Crystal & Symmetry & Functional & Result \\
\hline
tetragonal BaLa₂S₄ & #122 & r²SCAN+rVV10 & electron effective mass mn* (density of states) 0.77 mₑ; conduction band effective density of states Nc at 300 K 1.7e+19 cm⁻³; gap to the next-higher conduction band 0.02 eV; effective mass of holes 1.2 mₑ; m*_DOS,h 2.8 mₑ; effective density of states at the valence band edge at 300 K 1.2e+20 cm⁻³ \\
orthorhombic Mg₆In₅Bi & #71 & DFT (r2SCAN) & average atomic basin volume of magnesium from Bader analysis 8.5 Å³; average atomic basin volume of indium from Bader analysis 37.4 Å³; average atomic basin volume of bismuth from Bader analysis 43.3 Å³ \\
rhombohedral La₃YNi₈ & #160 & DFT (r2SCAN) & reflectance dip wavelength 690 nm; dip reflectivity R_dip 54 % \\
HfZrV2As2 & I4mm & DFT (r2SCAN) & occupation n_5d per Hf atom 3.3; centre of gravity of the occupied Hf 5d states with respect to the Fermi energy -2.89 eV; occupation n_4d per Zr atom 3.3; centre of gravity of the occupied Zr 4d states with respect to the Fermi energy -2.73 eV; occupation n_3d per V atom 4.0; centre of gravity of the occupied V 3d states with respect to the Fermi energy -1.95 eV \\
tetragonal ScMoGe & #129 & DFT (r2SCAN) & average atomic basin volume of scandium from Bader analysis 12.0 Å³; average atomic basin volume of molybdenum from Bader analysis 17.0 Å³; average atomic basin volume of germanium from Bader analysis 24.0 Å³ \\
Ta5W & P4/mmm & DFT (r2SCAN) & average atomic basin volume of tantalum from Bader analysis 17.3 Å³; average atomic basin volume of tungsten from Bader analysis 19.5 Å³ \\
tetragonal Ca₄BiAsN & #107 & r²SCAN+rVV10 & occupation n_4p per As atom 4.8; centre of gravity of the occupied As 4p states with respect to the Fermi energy -0.98 eV; occupation n_2p per N atom 4.8; centre of gravity of the occupied N 2p states with respect to the Fermi energy -1.22 eV \\
orthorhombic La₃Cu₄ & #63 & DFT (r2SCAN) & average atomic basin volume of lanthanum from Bader analysis 25.0 Å³; average atomic basin volume of copper from Bader analysis 19.7 Å³ \\